DFT results

formula  method  remark  result
pyrochlore-type La2Zr2O7(110)/cubic Si(110) junction  r2SCAN+rVV10  -  ideal work of separation 1.25 J/m²; shortest nearest-neighbor distance across the interface 1.69 Å; interface dipole (ID) -1.98 eV
monoclinic Ni5Ge3(001)/cubic BP(111)B junction  r2SCAN+rVV10  this method failed a lab check: work of separation  ideal work of separation 3.21 J/m²
cubic CoSi2(111)/fcc Cu(111) junction  r2SCAN+rVV10  -  ideal work of separation 3.15 J/m²; shortest nearest-neighbor distance across the interface 2.20 Å; work function difference (CoSi2 minus Cu) 0.30 eV
P-Ti3AlC(111)/monoclinic InGa3N4(010) [wurtzite (11-20)] junction  r2SCAN+rVV10  this method failed a lab check: work of separation  ideal work of separation 3.29 J/m²
hexagonal MoSe2(0001)/L-Mg2NF(001) junction  r2SCAN+rVV10  -  ideal work of separation 0.49 J/m²; shortest nearest-neighbor distance across the interface 2.83 Å; interface dipole (ID) 0.40 eV
trigonal Ti6O(0001)/orthorhombic SrCO3(100) junction  r2SCAN+rVV10  this method failed a lab check: work of separation  ideal work of separation 2.41 J/m²
pyrite-type PdAs2(110)/cubic CaO(100) junction  r2SCAN+rVV10  this method failed a lab check: work of separation  ideal work of separation 0.60 J/m²
film of Bi(0001) on BaF2(111) (fluorite type)  r2SCAN+rVV10  this method failed a lab check: a work of adhesion's change between two substrates  ideal work of separation 0.21 J/m²; Wad (capped at 2γ_metal) 0.21 J/m²; contact angle θ 108 °